First-principles data

| compound | space group | method | result |
|---|---|---|---|
| RbBSe2 | C2/c | r2SCAN+rVV10 | average volume per atom 26.3 Å3/atom |
| NaMg2Pt2 | I4/mmm | DFT (r2SCAN) | formation energy -0.51 eV atom⁻¹ |
| TlTaBr5Cl3 | P1 | HSE06, on the structure from r2SCAN+rVV10 | HSE06 electronic dielectric constant 4.39 |
| rubidium bismuth oxide Rb2Bi2O5 | Pbam | r2SCAN, from the optical spectrum | ħω_p (Drude) 3.28 eV |
| cerium rhodium silicide CeRh6Si4 | P-6m2 | isotropic Eliashberg theory in PBEsol | isotropic Eliashberg Tc 0.0 K |
| kyawthuite (bismuth antimonate) | C2/c | a calculation of effective masses (r2SCAN on HSE06's structure, without spin-orbit coupling) | average hole effective mass 2.18 m0; electron effective mass for density of states calculations 1.452 m0; smallest principal value of the conduction-band effective mass tensor 0.452 m0; heaviest principal electron mass 3.40 m0; interband spacing to the next-higher band at the electron band edge 0.74 eV; hole DOS mass 3.856 m0 |
| strontium tantalum fluoride SrTaF7 | P2_1/m | DFT (r2SCAN) | average volume per atom 13.1 Å3/atom |
| Lu4NH4 | R-3m | r2SCAN+rVV10 | net spin moment 0.07 μ_B/atom |
| lithium mercury tin telluride Li2HgSnTe4 | I-4 | r2SCAN+rVV10 | density ρ 5.37 g/cm3; energy above the convex hull of competing phases 5 meV per atom; E_coh 2.74 eV atom⁻¹ |
| iridium gallium germanide Ir2GaGe | Fm-3m | DFT (PBEsol) | net spin moment 0.00 μ_B/atom |
| cobalt manganese oxide Co2MnO6 | C2/m | DFT (r2SCAN) | net spin moment 0.00 μ_B/atom |
| PdAsS | Pnma | r2SCAN, from the optical spectrum | ħω_p (Drude) 3.50 eV |